DFT results

Task: estimate the hybrid DFT (HSE06) result for near-interfacial V_O defect containing 2 added F atoms, a-Al₂O₃ on a-In₃GaZn₂O₈ (0.4 Å into the a-Al₂O₃ from interface 2) (remark: one site in one model; a nearby site is lower; a lower state of another sort isn't counted; includes a wider rearrangement of the stack; a lower structure may be missing; not checked against measurements).
Answer: Eb (positive = bound) vs. 2 isolated interstitial F atoms 4.8 Å into a-Al₂O₃, EF at the VBM of a-In₃GaZn₂O₈ 2.56 eV, F binding energy, positive when bound, referenced to 2 separate F_i 4.8 Å into a-Al₂O₃, EF at mid-gap of a-In₃GaZn₂O₈ 2.56 eV and binding energy (positive if bound) relative to 2 separate atoms of interstitial F 4.8 Å into the amorphous Al₂O₃, Fermi level at the CBM of amorphous In₃GaZn₂O₈ 2.56 eV